Simulation summary

formula & symmetry & method & spin-orbit-induced spin splitting in the valence band [meV] & valence-band spin-splitting coefficient α [eV Å] & conduction-electron spin splitting [meV] & linear spin-splitting coefficient of the conduction band [eV Å] \\
\hline
gamma-AlH$_{3}$ & - & r²SCAN with spin–orbit coupling & 0.00 & 0.00 & 0.00 & 0.00 \\
K$_{2}$Y$_{2}$SnS$_{6}$ & C2/m & r²SCAN with spin–orbit coupling & 0.00 & 0.00 & 0.00 & 0.00 \\